According to DFT-HSE06, CdSe [Pm-3n] has a theoretical band gap of 1.6 eV. Measurements on CdSe (hexagonal (α)) find a band gap of 1.7 eV (direct). At the r2SCAN's bands fitted to HSE06's (with spin-orbit coupling) level, Ag2AuGe5P6 [I-42m] (temperature: 900, bands: hse06, carriers: electrons, doping: 19) shows a SOC-included HSE06 gap of the input bands of 0.83 eV. According to DFT-r2SCAN, KAg3Au2 [P6/mmm] has a volume per atom of 22 A^3/atom. According to HSE06 with spin-orbit coupling, (NH4)2BiTeF3 [P3m1] has a fraction of the CBM spin texture along a single axis (HSE06) of 50 %, a HSE06 spin-splitting energy ΔE at the CBM of 0.000 meV, a HSE06 band gap including spin-orbit coupling of 1.29 eV, a VB-edge spin splitting Δv from HSE06 of 0.000 meV, an energy separation between the VBM and the split-off band in HSE06 of 1.431 eV and a VBM k-linear spin-splitting strength (HSE06+SOC) of 0.00 eV Å. According to DFT-r2SCAN, MgZr2N3 [Immm] has a ΔR between polarizations at 555 nm of 30 points. At the DFT-r2SCAN level, MnGeP2(110) surface [I-42d] shows an ionization energy of 5.5 eV. At the Boltzmann equation in the hybrid HSE06, with Sr's mass set to 140 level, SrCeCu2O4 [C2/m] (temperature: 300, grain: 50, mass of: Sr, mass: 140.0) shows a relative coherence contribution to the lattice thermal conductivity at 300 K (BTE, HSE06, mass of one element modified) of 1.57 %, a 4ph share of the total scattering rate of heat-carrying phonons at 300 K (HSE06 phonon BTE, mass substitution on one element) of 7.2 %, a phonon mean free path at 50% cumulative lattice thermal conductivity at 300 K (BTE, HSE06, one element's mass changed) of 103.6 nm, a lattice thermal conductivity along the a axis at 300 K from the Boltzmann transport equation using HSE06, with the mass of one element altered of 12.75 W m⁻¹ K⁻¹, a κph,b (300 K, HSE06 BTE, modified mass for one atomic species) of 9.12 W m⁻¹ K⁻¹ and a c-axis lattice thermal conductivity κl at T = 300 K from Boltzmann transport with the HSE06 hybrid functional and a modified mass for one element of 7.92 W m⁻¹ K⁻¹. According to RPBE, HfZrN2 [R-3m] (compare: structure) has a GGA-RPBE atomic volume of 12.15 A^3/atom and a RPBE enthalpy of formation ΔHf at 0 K of -1.516 eV atom⁻¹.